When the gas-phase transition state en route from MoO2Br2 and HCOOH to the addition product MoO(HCOO)(OH)Br2 (singlet path) is calculated with ωB97X-D3(BJ), the magnitude of the imaginary frequency is 53 cm-1 and the total Hirshfeld charge on the first reactant's atoms is 0.07 e.

We ran ωB97X-D3(BJ) on the transition state of the gas-phase protolysis Ni(CH2CHCH2)Cp + HN(CH3)2 → Ni(N(CH3)2)Cp + CH3CHCH2 (singlet path) and found that its magnitude of the imaginary frequency is 1287 cm-1 and its total Hirshfeld charge on the first reactant's atoms is -0.02 e.

We ran ωB97X-D3(BJ) on the transition state of the gas-phase protolysis TaBr5 + PH3 → Ta(PH2)Br4 + HBr (singlet path) and found that its magnitude of the imaginary frequency is 368 cm-1 and its total Hirshfeld charge on the first reactant's atoms is 0.00 e.

When the transition state of the gas-phase protolysis Ni(acac)2 + HI → Ni(acac)I + Hacac (triplet path; Hacac: acetylacetone (enol), acac: acetylacetonate) is calculated with ωB97X-V, the magnitude of the imaginary frequency is 462 cm-1, the total Hirshfeld charge on the first reactant's atoms is 0.31 e and the net spin population on the first reactant's atoms is 2.00.